We ran r²SCAN on TiSiO4 (I41/amd, no. 141) and found that its formation energy is -3.1 eV per atom.